Simulation summary

full matrix elements in PBEsol, on HSE06's bands predicts that Y2SeS2 (P-3m1, No. 164) (carriers: holes) has a hole mobility from full matrix elements of 66 cm²/(V s).
full matrix elements in PBEsol, on HSE06's bands gives LiAl3SnSb2 (Imm2, No. 44) (carriers: holes) a hole mobility from full matrix elements of 680 cm²/(V s).